Simulation summary

Compound  Space group  System  Method  Result
PdPtSi$_{2}$  Pmc2$_{1}$, no. 26  -2% axial strain in the [001] direction  revTPSS  density of states N(E) averaged over approximately E$_{F}$ ± 0.2 eV 0.251 states/eV per atom
A15 HgTi$_{3}$  Pm$\bar{3}$n, no. 223  -  LAK  density of states N(E) averaged over approximately E$_{F}$ ± 0.2 eV 0.688 states/eV per atom
NiCoFe  Imm2, no. 44  -  revTPSS  density of states N(E) averaged over approximately E$_{F}$ ± 0.2 eV 0.987 states/eV per atom; average electron speed at the Fermi level 2.707 10⁵ m/s; DOS spin polarization near E$_{F}$ -67.64 %; maximum local spin moment 2.481 μB
Pd$_{6}$Ge$_{2}$Si  P$\bar{6}$, no. 174  biaxially strained by +1.5% in the (0001) plane, cell otherwise fixed  BLYP  density of states N(E) averaged over approximately E$_{F}$ ± 0.2 eV 0.225 states/eV per atom
WTaAs$_{2}$Cl$_{2}$  P$\bar{6}$m2, no. 187  -  PBE+D3(BJ)  density of states N(E) averaged over approximately E$_{F}$ ± 0.2 eV 0.543 states/eV per atom
WNbS$_{2}$Te$_{2}$  P$\bar{6}$m2, no. 187  biaxially strained by -2.4% in the (0001) plane  rev-vdW-DF2  density of states N(E) averaged over approximately E$_{F}$ ± 0.2 eV 0.613 states/eV per atom; strain energy E$_{s}$ 13.87 meV per atom; average in-plane stress (σ$_{xx}$ + σ$_{yy}$)/2 (tensile > 0) -4.596 GPa
AuZn  P63/mmc  -  DFT-PBEsol  density of states N(E) averaged over approximately E$_{F}$ ± 0.2 eV 0.257 states/eV per atom; average electron speed at the Fermi level 10.59 10⁵ m/s
SnReSe4  P2/m  -  rev-vdW-DF2  density of states N(E) averaged over approximately E$_{F}$ ± 0.2 eV 0.670 states/eV per atom; DOS spin polarization near E$_{F}$ 16.96 %; maximum local spin moment 0.730 μB
NiPdGe$_{2}$  Pmc2$_{1}$, no. 26  -  DFT-r2SCAN  density of states N(E) averaged over approximately E$_{F}$ ± 0.2 eV 0.268 states/eV per atom
Sn$_{2}$Ag$_{3}$Li$_{3}$  R3m, no. 160  uniaxially strained by +1% along [1$\bar{1}$00], zero transverse strain  PBE+D3  density of states N(E) averaged over approximately E$_{F}$ ± 0.2 eV 0.253 states/eV per atom
Ni$_{2}$CoGe$_{6}$  Immm, no. 71  constrained to the CoNi$_{2}$Si$_{6}$ lattice  DFT-PBEsol  density of states N(E) averaged over approximately E$_{F}$ ± 0.2 eV 0.239 states/eV per atom
NiCrSe$_{2}$  P$\bar{3}$m1, no. 164  +1.6% axial strain in the [1$\bar{1}$00] direction  WC  density of states N(E) averaged over approximately E$_{F}$ ± 0.2 eV 0.614 states/eV per atom; DOS spin polarization near E$_{F}$ 53.75 %; maximum local spin moment 2.827 μB